At the DFT (r2SCAN) level, TlCr₃S₅ in C2/m, no. 12 shows an elastic constant (C44) of 45.0 GPa, an elastic constant (C55) of 33.2 GPa, an elastic constant (C66) of 27.9 GPa, an elastic constant (C15) of -4.0 GPa, an elastic constant (C25) of 4.1 GPa and an elastic constant (C35) of -1.7 GPa.
At the DFT (r2SCAN) level, Ba₂AgZn₇ in P-4m2, no. 115 shows an elastic constant (C11) of 72.3 GPa, an elastic constant (C12) of 24.4 GPa, an elastic constant (C13) of 44.0 GPa, an elastic constant (C33) of 40.4 GPa, an elastic constant (C44) of 19.0 GPa and an elastic constant (C66) of 2.1 GPa.
According to DFT (r2SCAN), Y₂Rh₂Al₃ in C2/m, no. 12 has an elastic constant (C11) of 131 GPa, an elastic constant (C12) of 89.1 GPa, an elastic constant (C13) of 64.4 GPa, an elastic constant (C22) of 179 GPa, an elastic constant (C23) of 91.6 GPa and an elastic constant (C33) of 179 GPa.
According to DFT (r2SCAN), LaGaN in Cmcm, no. 63 has an elastic constant (C44) of 93.5 GPa and an elastic constant (C55) of 49.9 GPa.
At the DFT (r2SCAN) level, Rb₃Cu₈S₆ in C2/m, no. 12 shows an elastic constant (C44) of 15.9 GPa, an elastic constant (C55) of 13.0 GPa, an elastic constant (C66) of 18.2 GPa, an elastic constant (C15) of 2.1 GPa, an elastic constant (C25) of 3.4 GPa and an elastic constant (C35) of 9.1 GPa.
At the DFT (r2SCAN) level, TmCo₂Ge₂ in I4/mmm, no. 139 shows an elastic constant (C11) of 206 GPa, an elastic constant (C12) of 61.0 GPa, an elastic constant (C13) of 75.3 GPa, an elastic constant (C33) of 223 GPa, an elastic constant (C44) of 87.8 GPa and an elastic constant (C66) of 94.4 GPa.
According to DFT (r2SCAN), NaAuC₂ in P4/mmm, no. 123 has an elastic constant (C11) of 43.7 GPa, an elastic constant (C12) of 14.5 GPa, an elastic constant (C13) of 4.7 GPa, an elastic constant (C33) of 551 GPa, an elastic constant (C44) of 2.6 GPa and an elastic constant (C66) of 15.9 GPa.
At the DFT (r2SCAN) level, AgPdF6 in P-1 shows an elastic constant (C44) of 25.2 GPa, an elastic constant (C55) of 20.6 GPa, an elastic constant (C66) of 17.1 GPa, an elastic constant (C14) of 12.3 GPa, an elastic constant (C15) of 10.0 GPa and an elastic constant (C16) of -0.6 GPa.
According to DFT (r2SCAN), YbNiH₃ in Pm-3m, no. 221 has an elastic constant (C11) of 192 GPa, an elastic constant (C12) of 75.9 GPa and an elastic constant (C44) of 60.3 GPa.
According to DFT (r2SCAN), Sr2Ru2Ga2C in C2/m has an elastic constant (C44) of 40.1 GPa, an elastic constant (C55) of 31.9 GPa, an elastic constant (C66) of 38.8 GPa, an elastic constant (C15) of -7.8 GPa, an elastic constant (C25) of 3.4 GPa and an elastic constant (C35) of -19.8 GPa.
At the DFT (r2SCAN) level, Mg5Ag5Ga2 in C2/m shows an elastic constant (C46) of 8.7 GPa.
According to r²SCAN+rVV10, Al₂SbAs in P-4m2, no. 115 has an elastic constant (C11) of 123 GPa, an elastic constant (C12) of 25.7 GPa, an elastic constant (C13) of 48.7 GPa, an elastic constant (C33) of 101 GPa, an elastic constant (C44) of 47.8 GPa and an elastic constant (C66) of 25.8 GPa.
At the DFT (r2SCAN) level, Hf3Rh4In in R-3m (remark: elastically unstable) shows an elastic constant (C11) of 266 GPa, an elastic constant (C12) of 164 GPa, an elastic constant (C13) of 134 GPa, an elastic constant (C33) of 236 GPa, an elastic constant (C44) of 4.3 GPa and an elastic constant (C14) of -27.4 GPa.
According to DFT (r2SCAN), Mg₆SiO₈ in Fm-3m, no. 225 has an elastic constant (C11) of 293 GPa, an elastic constant (C12) of 91.4 GPa and an elastic constant (C44) of 136 GPa.
At the DFT (r2SCAN) level, Na3Ir(NO2)6 in R-3m shows an elastic constant (C11) of 60.7 GPa, an elastic constant (C12) of 31.4 GPa, an elastic constant (C13) of 24.1 GPa, an elastic constant (C33) of 61.9 GPa, an elastic constant (C44) of 23.9 GPa and an elastic constant (C14) of 6.2 GPa.
According to DFT (r2SCAN), aragonite (CaCO₃) has an elastic constant (C44) of 44.4 GPa, an elastic constant (C55) of 43.3 GPa and an elastic constant (C66) of 25.4 GPa.